According to VASP (PBEsol with hybrid band edges), SiC (polytype 4H, dopant Al, dopant concentration 10^20.7/cm³, growth temp. 1800 °C, anion share 1) has a log₁₀ of the hole density in cm⁻³ of 17.97, a thermal ionisation energy of the acceptor of 0.354 eV and a supersaturation (μ − μ_sat) of 0.573 eV.